DFT results

LDA gives a (001) slab of Al3 Ru2 [I4/mmm] (7.1-Å-thick slab) a surface energy per unit area of 1.52 J m⁻².
MS2 predicts that a (11-20) slab of Pb5 S4 Se1 [R-3m] (8.4-Å-thick slab) (remark: doubtful: it includes the strain energy of another functional's geometry) has a surface energy per unit area of 0.35 J m⁻².
PBE gives the (001) surface of GaCl2 [Pnna] (9.5 Å film) (remark: doubtful: it includes the strain energy of another functional's geometry) a surface energy per unit area of 0.02 J m⁻².
PET-OMat-S (machine-learned potential) gives a (001) slab of rock salt ScN (4.5-Å-thick slab) a surface energy per unit area of 1.12 J m⁻².
r2SCAN+rVV10 predicts that a (101) slab of Ni1 Ru1 Si4 [P4/mmm] (15.9-Å-thick slab) (remark: doubtful: the cells may differ in a second way, such as a distortion that only some of them made, so their differences needn't come from the stated change) has a surface energy per unit area of 1.40 J m⁻².
MEAM (force field) gives a (10-11) slab of hcp Cu (9.8-Å-thick slab) a surface energy per unit area of 1.28 J m⁻². Experiment gives Cu (Fm-3m) a mean surface energy of 1.72 J/m² (solid at melting point).
PBEsol gives a (11-20) slab of Al1 N1 (6.3-Å-thick slab) (remark: doubtful: it includes the strain energy of another functional's geometry) a surface energy per unit area of 2.37 J m⁻².
r2SCAN predicts that a (110) slab of β-SrSi2 (10.9-Å-thick slab) has a surface energy per unit area of 0.73 J m⁻².
SevenNet-l3i5 (machine-learned potential) predicts that a (100) slab of As2 Ca1 Fe1 Mn1 [I-4m2] (5.7-Å-thick slab) has a surface energy per unit area of 0.99 J m⁻².
PBE predicts that the (100) surface of PtNiGe2 [Pmn21] (7.3 Å film) has a surface energy per unit area of 1.22 J m⁻².
LDA predicts that the (100) surface of Zr2Si [I4/mcm] (13.1 Å film) (remark: doubtful: it includes the strain energy of another functional's geometry) has a surface energy per unit area of 2.75 J m⁻².
PET-MAD-S 1.6 (machine-learned potential) gives a (100) slab of Ca1 Ga1 N1 [P4/nmm] (5.3-Å-thick slab) a surface energy per unit area of 1.26 J m⁻².
PBEsol gives a (10-10) slab of B4 MgO (5.7-Å-thick slab) a surface energy per unit area of 1.36 J m⁻². Experimentally, MgO (phase not stated) has a surface energy of 1.2 J/m² (single crystal, 77 K, approximate mean effective surface energy to initiate cleavage, pre-cracked and tested at -196 C, double-cantilever beam cleavage).
PBEsol predicts that the (100) surface of In5P2As2Sb [I-4m2] (4.3 Å film) has a surface energy per unit area of 0.46 J m⁻².
PBEsol gives a (11-20) slab of As2 Ga1 In1 [P3m1] (4.2-Å-thick slab) (remark: doubtful: it includes the strain energy of another functional's geometry) a surface energy per unit area of 0.44 J m⁻².
PBE+D3 gives a (001) slab of B12 La1 [Fm-3m] (3.8-Å-thick slab) a surface energy per unit area of 3.55 J m⁻².
optB88-vdW predicts that a (100) slab of As1 Nb1 P1 Ta1 [Imm2] (10.1-Å-thick slab) (remark: doubtful: it includes the strain energy of another functional's geometry) has a surface energy per unit area of 2.48 J m⁻².
PET-OMAD-S (machine-learned potential) gives a (111) slab of Al2 Pd1 [Fm-3m] (13.7-Å-thick slab) a surface energy per unit area of 1.15 J m⁻².
PBEsol gives a (110) slab of CsCl-type NiAl (22.3-Å-thick slab) a surface energy per unit area of 1.80 J m⁻².
PBE gives a (010) slab of C1 Ge3 Si3 Sn1 [Cm] (3.8-Å-thick slab) (remark: doubtful: it includes the strain energy of another functional's geometry) a surface energy per unit area of 0.79 J m⁻².
LDA predicts that a (11-20) slab of C1 Ti2 [R-3m] (6.2-Å-thick slab) has a surface energy per unit area of 3.49 J m⁻².
PBE predicts that a (001) slab of cubic V4GaS8 (4.9-Å-thick slab) has a surface energy per unit area of 0.29 J m⁻².
EAM (force field) predicts that a (010) slab of Fe1 Ni1 Pd1 [Imm2] (5.3-Å-thick slab) has a surface energy per unit area of 1.70 J m⁻².
MACE-MPA-0 (machine-learned potential) gives a (111) slab of cuprite (Cu2O) (10.0-Å-thick slab) a surface energy per unit area of 0.78 J m⁻².